DFT results

Crystal	Symmetry	System	Functional	Volume [Å³/atom]
Ga4As3P	Cm	-1% biaxial strain in the (001) plane	PET-MAD-S 1.6 (machine-learned potential)	21.9